Simulation summary

Within rev-vdW-DF2, an ordered monolayer of the thiol C6H6S (R-SH → RS* + ½ H2, R = phenyl) on bare Cu(111) (5.21 molecules per nm², 2 per cell) (remark: not checked against measurements) is found to have a work function of the bare surface of 5.08 eV.
Within optB88-vdW on rev-vdW-DF2 geometries, an ordered monolayer of the amine C10H6F17N (R-NH2 → RNH2*, R = 1H,1H,2H,2H-perfluorodecyl) on adsorbate-free W(110) surface (2.36 molecules per nm², 1 per cell) (remark: not checked against measurements; noisy by about 0.05 eV) is found to have a work function of the bare surface of 5.06 eV.